Computed values

gas-phase reaction Al(CH2CHCH2)(C2H5)2 → Al(CH2CHCH2) + CH3CH2CH2CH3 / ωB97M(2)//PBE0-D3(BJ) (remark: not checked against measurements) / enthalpy of reaction at 298 K: 93.0 kJ mol⁻¹
the gas-phase reaction BH2I → BI + H2 / CCSD(T)//PBE0-D3(BJ) (remark: not checked against measurements) / enthalpy of reaction at 298 K: 272.4 kJ mol⁻¹
the gas-phase insertion AlCl3 + SiF2 → Al(SiClF2)Cl2 / ωB97M-V//ωB97X-D3(BJ) / ΔH_rxn at 298 K: -64.2 kJ mol⁻¹ / free enthalpy of reaction ΔrG at 100 °C and 1 bar: -10.2 kJ mol⁻¹ / free enthalpy of reaction ΔrG at 200 °C and 1 bar: 5.2 kJ mol⁻¹ / free enthalpy of reaction ΔrG at 300 °C and 1 bar: 20.6 kJ mol⁻¹ / free enthalpy of reaction ΔrG at 400 °C and 1 bar: 35.9 kJ mol⁻¹
bimolecular oxidative-addition reaction between Ni(PF3)3(g) and NH3(g) producing NiH(NH2)(PF3)3(g) / r²SCAN-D4//ωB97X-D3(BJ) (remark: the same calculation in ωB97M-V missed its lab check on transition metals' reaction enthalpies; a species has a lower, rearranged form; a species is a high-lying triplet, not what would really form) / ΔH_rxn at 298 K: 168.4 kJ mol⁻¹